crystal & system & theory & remark & result \\
\hline
Pca2_1 Hf$_{0.5}$Zr$_{0.5}$O$_{2}$ (100) slab in vacuum (12 cation layers) & spontaneous polarization along c, Hf/Zr/Hf/Zr plane sequence, bare slab & r²SCAN+rVV10 & not checked against measurements & normalised mid-film polar displacement δ/δ$_{bulk}$ along the bulk displacement direction 98 %; magnitude of the in-plane relative cation–anion displacement in the middle of the slab 0.283 Å; cation off-centring towards the positive face, measured relative to the anions at the film centre 0.006 Å \\
Pca2_1 HfO$_{2}$ (110) slab in vacuum (3 cation layers) & uncapped clean surfaces, c-axis polar & r²SCAN+rVV10 & not checked against measurements; it may have no barrier to the lower form; only metastable & normalised mid-film polar displacement δ/δ$_{bulk}$ along the bulk displacement direction 84 %; magnitude of the in-plane relative cation–anion displacement in the middle of the slab 0.248 Å; mid-film cation–anion polar displacement (out-of-plane magnitude) 0.057 Å \\
a free-standing (101) film of 4 cation layers cut from polar orthorhombic (Pca21) ZrO2 & polar axis c, bare & r²SCAN+rVV10 & not checked against measurements & normalised mid-film polar displacement δ/δ$_{bulk}$ along the bulk displacement direction 47 %; magnitude of the in-plane relative cation–anion displacement in the middle of the slab 0.178 Å; cation off-centring towards the positive face, measured relative to the anions at the film centre 0.016 Å \\
(10$\bar{1}$0) slab in vacuum with 6 cation layers cleaved from bulk wurtzite ZnO (space group P6_3mc) & 2×1 in-plane cell, uptake of 2 NH$_{3}$ per face per 34 Å² & r²SCAN+rVV10 & not checked against measurements & normalised mid-film polar displacement δ/δ$_{bulk}$ along the bulk displacement direction 100 %; magnitude of the in-plane relative cation–anion displacement in the middle of the slab 0.624 Å; mid-film cation–anion polar displacement (out-of-plane magnitude) 0.001 Å \\
(11$\bar{2}$0) slab in vacuum with 10 cation layers cleaved from bulk wurtzite AlN (space group P6_3mc) & ε$_{∥}$ = -2% (biaxial), no surface passivation & r²SCAN+rVV10 & not checked against measurements & normalised mid-film polar displacement δ/δ$_{bulk}$ along the bulk displacement direction 100 %; magnitude of the in-plane relative cation–anion displacement in the middle of the slab 0.557 Å; mid-film cation–anion polar displacement (out-of-plane magnitude) 0.000 Å \\